Calculated properties

According to r2SCAN, FeCo7 in Fm-3m has a Wulff shape elongation of 1, a degree of flatness of the equilibrium particle shape of 1, an average surface energy γ_avg of the Wulff particle of 2.584 J/m^2, a 5 nm particle formation energy of 0.207 eV per atom and a Wadell sphericity of the Wulff polyhedron of 0.97.